Y6AuSe5 (space group No. 12) by r²SCAN (remark: metallic, and in good metals electrons carry most of the heat) => bulk/shear modulus ratio 1.63, longitudinal acoustic velocity 4.52 km/s, speed of sound (transverse waves) 2.63 km/s, average acoustic velocity 2.92 km/s, Debye temperature 299 K, minimal lattice thermal conductivity (k_min) 0.64 W m⁻¹ K⁻¹
Mg8Rh2Pd (space group No. 12) by r²SCAN => ρλ product along the least favorable axis 16.6 ×10⁻¹⁶ Ω m²
PdAuV2S4 (space group P-3m1) by r²SCAN => shear modulus 51.5 GPa, Young's modulus E 129 GPa, Poisson ratio (ν) 0.25, density 6.71 g/cc, bulk modulus (K) 70.1 GPa, universal elastic anisotropy index 2.2
CsNdSnS4 (space group No. 11) by r²SCAN+rVV10 => electron effective mass me* along the b direction 0.45 m0, effective electron mass in the a direction 0.70 m0, effective electron mass along c* 24 m0
YPd2Ga5 (space group No. 71) by r²SCAN => formation enthalpy -0.57 eV atom⁻¹
Ba2RhOF6 (space group No. 9) by r²SCAN => average Bader volume of Ba 23.0 Å3, average Bader volume of Rh 10.8 Å3, average Bader volume of O 12.0 Å3, average Bader volume of F 14.2 Å3
Mn4Co3Ni (space group No. 139) by r²SCAN => imaginary dielectric function ε2 (interband only) at 0.5 eV 38, imaginary dielectric function ε2 (interband only) at 0.75 eV 28, imaginary dielectric function ε2 (interband only) at 1 eV 22, imaginary dielectric function ε2 (interband only) at 1.25 eV 17, imaginary dielectric function ε2 (interband only) at 1.5 eV 14, imaginary dielectric function ε2 (interband only) at 2 eV 17
ordered Sr0.5Ca0.5Ir2 (space group No. 216) by r²SCAN => color coordinate L* 88, CIELAB a* -1, colour coordinate b* 3, C*ab 3
Cu6Au5Ge (space group No. 71) by r²SCAN => color coordinate L* 86, CIELAB a* 2, colour coordinate b* 9, C*ab 9
K2CeUN4 (space group No. 10) by r²SCAN => number of 3p electrons per potassium atom in filled states 6.0, centre of gravity of the occupied K 3p states with respect to the top of the valence band -14.17 eV, number of 5d electrons per cerium atom in filled states 1.7, centre of gravity of the occupied Ce 5d states with respect to the top of the valence band -2.25 eV, number of 4f electrons per cerium atom in filled states 1.0, centre of gravity of the occupied Ce 4f states with respect to the top of the valence band -0.94 eV
Y2Cu2Au (space group No. 127) by r²SCAN => DOS(EF) (with SOC) 0.74 per eV per atom
3R-tantalum carbosulfide (space group No. 166) by r²SCAN+rVV10 => bandwidth of hyperbolic dispersion 1.15 eV, mean imaginary dielectric constant ε₂ due to interband transitions at wavelengths of 800 to 2500 nm 15
Y3Rh2Zn9 (space group No. 71) by r²SCAN => bulk modulus B0 97 GPa
La6RhIr2Pd (space group No. 146) by r²SCAN => number of 5d electrons per iridium atom in filled states 8.0, normalized first moment of the occupied Ir 5d projected density of states about EF -2.75 eV, number of 4d electrons per palladium atom in filled states 9.2, normalized first moment of the occupied Pd 4d projected density of states about EF -3.65 eV
CaGa2Te4 (space group No. 66) by r²SCAN+rVV10 => band gap pressure coefficient -77.5 meV/GPa, calculated ∂Eg/∂(ln V) 2.37 eV, calculated derivative of the smallest direct gap with respect to ln V 1.21 eV, bulk modulus (K) 30.6 GPa
Ir2PtZn8 (space group No. 65), 193Ir Mössbauer resonance by r²SCAN => δIS (Ir, rel. to Ir metal) 0.27 mm/s